Crystal	Symmetry	Case	Theory	Remark	Result
Ta(110) under 1.5% of biaxial compression	-	-	RPBE	-	work function 4.71 eV
bcc-Mo(110)/RuAl(110) (CsCl structure) heterointerface	-	listed from the bottom up, matched at 4:2 surface cells, strained by up to 2.8%, close-packed rows parallel	PBEsol + Landauer transport	the same calculation in r2SCAN missed its lab check on sharp joins of pure metals; an idealized interface	specific resistance 2.62 fΩ m²; mean electron reflection probability for incidence from the lower Mo 76.8 %; mean backscattering probability for electrons from the upper RuAl 77.4 %; area-normalized Landauer conductance 0.2944 ×10¹⁵ S/m²
Ge	P6_3/mmc, no. 194	Ga-on-Ge substitutional defect at the (0001)-plane I3 (T2) SF, charge -1, relative to its site in the bulk	r2SCAN (VASP)	not checked against measurements	segregation energy in a hexagonally stacked layer 1.2 Å from the fault centre -0.008 eV; E_site at d = 2.1 Å from the fault center (cubic layer) -0.004 eV; E_site at d = 4.5 Å from the fault center (cubic layer) -0.004 eV; segregation energy in a hexagonally stacked layer 5.3 Å from the fault centre -0.010 eV; segregation energy in a hexagonally stacked layer 11.1 Å from the fault centre -0.002 eV
gaseous Co(EtCp)2	-	name: bis(ethylcyclopentadienyl)cobalt	r2SCAN-D4//ωB97X-D3(BJ)	-	electronic energy of the quartet relative to the doublet 0.66 eV
Cl-covered Si(001)-2×1	-	reaction H2(g) + Cl* → H* + HCl(g) (exchange with a surface group; the two bonds swap partners) at a surface Ge atom next to Ge, 2.36 nm² cell	ωB97M-V//r2SCAN+rVV10 with a CCSD(T) cluster correction	not checked against measurements	ΔE‡ (from the adsorbed state) 1.95 eV; TS energy vs. separated reactants 1.91 eV; Ea,rev (from adsorbed products) 1.67 eV
Si(110):H (1 H per top Si)	-	etch step (*Si)SiF3 + HF(g) + H2O(g) → *SiH + H2O(g) + SiF4(g) (HF breaking the last Si-Si back bond, with H2O as the proton's relay; once the site has reacted with 2 HF), 1.25 nm² cell	HSE06-D3(BJ)//r2SCAN+rVV10	its k-points omit Γ, so the gap may be too wide	calculated electronic gap of the starting thin slab model, counting surface states 2.50 eV; energy of the highest occupied state of the initial slab, referenced to vacuum -5.80 eV; position of the slab's lowest empty level prior to reaction, with the vacuum level set to zero -3.30 eV
three-step thermal ALD of TaSi2 with TaF5, Si2Cl6 and H2 pulses, in that order, on Si-terminated TaSi2(10-12)	-	doses: 10 Pa for 2 s then 100 Pa for 10 s then 100 Pa for 10 s, with 5 s purges	a mean-field microkinetic model on r2SCAN+rVV10//rev-vdW-DF2 (worse than guessing on published processes)	this model missed its lab check; some by-products' volatility is assumed; no growth of TaSi2; that may be false, as this functional puts deposition too far uphill; not yet steady	net Si growth per cycle at 300 °C 0.00 atoms/nm²; net Ta growth per cycle at 300 °C 0.00 atoms/nm²
reaction of NH3 with Si(OH)(SiH3)3 in water to give Si(OH)(NH2)(SiH3)2 and SiH4	-	undissociated molecules at 1 mol/L in pure water, no explicit solvent	ωB97M-V/SMD//B3LYP-D4	checked against only a few measurements	Gibbs free energy of reaction at 25 °C -60.9 kJ/mol; ΔE_rxn (electronic) -54.1 kJ/mol
added zinc atom in amorphous SiO2 of normal density made by bond switching	-	charge 0, mean over cells' lowest sites	PBEsol on r2SCAN geometries	not checked against measurements; the glass is a bond-switching model	solution energy with bulk zinc as the reference state 1.54 eV; formation energy with μ_Zn set to the energy of an isolated Zn atom -0.04 eV
gas-phase abstraction Ru(CH3)Cp(CO)2 + H → Ru(CH2)Cp(CO)2 + H2	-	-	ωB97X-D3(BJ)	-	internuclear separation of the reacting C–H bond in the first reactant 1.10 Å; MBO of the reacting C–H bond in reactant 1 0.96; Hirshfeld partial charge on the Ru atom of the first reactant 0.33 e; q_Hirshfeld(C) at the reaction site in the first reactant -0.25 e
wurtzite GaN with Sc on 41.7% of the cation sites	-	(0001) film at -3% biaxial strain, one quasi-random Ga28Sc20N48 cell, single domain	r2SCAN meta-GGA	the same calculation in r2SCAN+rVV10 missed its lab check	d33,eff of a clamped film along the film normal 2.91 pm/V
NiCl2(H2O)4⁺ (aq)	-	octahedral, doublet	ωB97M-V/SMD//B3LYP-D4 with no outer waters	spin-contaminated	Ni-Cl bond order (Wiberg) 0.22; Ni–OH2 Wiberg bond index 0.17